First-principles data

Nb2RhIrGe2 in Pm / r2SCAN / elastic stiffness constant C11 315 GPa / elastic stiffness constant C12 144 GPa / elastic stiffness constant C13 132 GPa / elastic stiffness constant C22 315 GPa / elastic stiffness constant C23 131 GPa / elastic stiffness constant C33 328 GPa
NaH2AsO4·H2O in P21/m / r2SCAN+rVV10 / elastic stiffness constant C46 0.6 GPa
YNbRu2 in Fm-3m / r2SCAN / elastic stiffness constant C11 330 GPa / elastic stiffness constant C12 106 GPa / elastic stiffness constant C44 47.7 GPa
B-Ta2O5 in C2/c / r2SCAN / elastic stiffness constant C44 132 GPa / elastic stiffness constant C55 58.3 GPa / elastic stiffness constant C66 66.2 GPa / elastic stiffness constant C15 -22.8 GPa / elastic stiffness constant C25 -27.9 GPa / elastic stiffness constant C35 -38.0 GPa
C24H19NO5S in P1 / r2SCAN+rVV10 / elastic stiffness constant C11 20.1 GPa / elastic stiffness constant C12 9.9 GPa / elastic stiffness constant C13 10.2 GPa / elastic stiffness constant C22 16.5 GPa / elastic stiffness constant C23 8.9 GPa / elastic stiffness constant C33 25.2 GPa
Hf3NiIr2Ga2Al in Amm2 / r2SCAN / elastic stiffness constant C11 231 GPa / elastic stiffness constant C12 135 GPa / elastic stiffness constant C13 139 GPa / elastic stiffness constant C22 303 GPa / elastic stiffness constant C23 120 GPa / elastic stiffness constant C33 302 GPa
NaFe3O5 in Pnnm / r2SCAN+U / elastic stiffness constant C44 55.3 GPa / elastic stiffness constant C55 60.7 GPa / elastic stiffness constant C66 72.6 GPa
Cu3GaV4O14 in P1 / r2SCAN+U / elastic stiffness constant C45 -7.9 GPa / elastic stiffness constant C46 0.6 GPa / elastic stiffness constant C56 1.8 GPa
Ba2AuGaN in P21/m / r2SCAN+rVV10 / elastic stiffness constant C44 17.3 GPa / elastic stiffness constant C55 19.2 GPa / elastic stiffness constant C66 15.2 GPa / elastic stiffness constant C15 -1.0 GPa / elastic stiffness constant C25 -4.3 GPa / elastic stiffness constant C35 5.2 GPa
BiAlSe in P21/m / r2SCAN+rVV10 / elastic stiffness constant C44 20.0 GPa / elastic stiffness constant C55 7.5 GPa / elastic stiffness constant C66 10.1 GPa / elastic stiffness constant C15 0.9 GPa / elastic stiffness constant C25 -4.7 GPa / elastic stiffness constant C35 -5.7 GPa
AuZn2 in Cmcm / r2SCAN / elastic stiffness constant C11 192 GPa / elastic stiffness constant C12 94.5 GPa / elastic stiffness constant C13 111 GPa / elastic stiffness constant C22 136 GPa / elastic stiffness constant C23 90.8 GPa / elastic stiffness constant C33 161 GPa
Sc2Zn6Si3 in P-62m / r2SCAN / elastic stiffness constant C11 174 GPa / elastic stiffness constant C12 68.3 GPa / elastic stiffness constant C13 51.9 GPa / elastic stiffness constant C33 179 GPa / elastic stiffness constant C44 50.1 GPa
PdPtAuIn in Pmmm / r2SCAN / elastic stiffness constant C11 233 GPa / elastic stiffness constant C12 150 GPa / elastic stiffness constant C13 145 GPa / elastic stiffness constant C22 237 GPa / elastic stiffness constant C23 131 GPa / elastic stiffness constant C33 234 GPa
Ru2FeSn in Fm-3m / r2SCAN / elastic stiffness constant C11 319 GPa / elastic stiffness constant C12 169 GPa / elastic stiffness constant C44 124 GPa
Zr2Pd2Au in Cmcm / r2SCAN / elastic stiffness constant C11 220 GPa / elastic stiffness constant C12 116 GPa / elastic stiffness constant C13 110 GPa / elastic stiffness constant C22 241 GPa / elastic stiffness constant C23 106 GPa / elastic stiffness constant C33 226 GPa
Al2Te4O11 in P21/c / r2SCAN / elastic stiffness constant C46 -1.0 GPa